formula & symmetry & system & functional & ionization potential (IP) [eV] \\
\hline
BaMoO$_{3}$(SeO$_{3}$) & P2$_{1}$/c, no. 14 & (11-1) surface, O-terminated, with BaOSe and O beneath, from the bulk band edges & DFT-r2SCAN & 6.55 \\
Ba2MgTeO6 & Fm-3m & (110) surface, ending in 2 O over Ba2MgTeO2, from the bulk band edges & DFT-HSE06 & 7.23 \\
breyite (CaSiO3) & P-1 & (100) surface, ending in O (out of CaO) over O, Ca (out of CaO) and SiO, from the bulk band edges & DFT-r2SCAN & 7.77 \\
CsTa3O12Se2(10-12) slab & P-3m1 & top layer O, then O and Se, from the bulk band edges & DFT-r2SCAN & 7.82 \\
AgGeNbO5 & C2/c & (100) surface, ending in O over O and AgGeNbO, from the bulk band edges & DFT-HSE06 & 6.67 \\
Rb6HgSe4 & P63mc & (10-10) surface, ending in 2 Rb over Se, from the bulk band edges & DFT-HSE06 & 3.76 \\
Ta4Rh5Sb5 & I-4 & (110) surface, ending in half a plane of Sb over Rh, from the bulk band edges & DFT-HSE06 & 4.95 \\
(121)-oriented andalusite-type Al$_{2}$GeO$_{5}$ surface & - & terminated by Al (out of AlO), with 2 O (out of Al$_{2}$Ge$_{2}$O$_{7}$), Al, O, Al$_{2}$Ge$_{2}$O$_{5}$ (out of Al$_{2}$Ge$_{2}$O$_{7}$), O (out of AlO) and O beneath, from the bulk band edges & DFT-HSE06 & 8.44 \\
(010)-oriented C$_{14}$H$_{16}$CuN$_{6}$S$_{2}$ surface & Cmc2$_{1}$, no. 36 & N-terminated, with 2 H beneath, from the bulk band edges & r2SCAN+rVV10 & 5.80 \\
NiSeO3 & Pnma & (100) surface, ending in 2 O over O, from the bulk band edges & DFT-HSE06 & 8.33 \\
half-Heusler ScNiSb & F-43m & (100) surface, ending in ScSb over Ni, from the bulk band edges & DFT-HSE06 & 3.71 \\
(10-1)-oriented C$_{18}$H$_{16}$CdN$_{14}$O$_{2}$ surface & P-1, no. 2 & terminated by 2 H, with C beneath, from the bulk band edges & DFT-HSE06 & 6.63 \\
Cu2Ga2Se3S & C2 & (110) surface, ending in Cu over Se, from the bulk band edges & DFT-r2SCAN & 4.98 \\
spinel MgIn2O4 & Fd-3m & (110) surface, ending in half a plane of InO2 over MgInO2, from the bulk band edges & DFT-r2SCAN & 6.97 \\
silver copper gallium oxide AgCuGa$_{2}$O$_{4}$ & P-6m2, no. 187 & (10-10) surface, CuO$_{2}$-terminated, with 2 Ga beneath, from the bulk band edges & DFT-HSE06 & 5.84 \\
zinc manganese oxide ZnMn$_{3}$O$_{7}$ & R-3, no. 148 & (10-14) surface, terminated by a half layer of O, with O, a half layer of Zn, Mn, a half layer of O and Mn beneath, from the bulk band edges & r2SCAN+U & 7.02 \\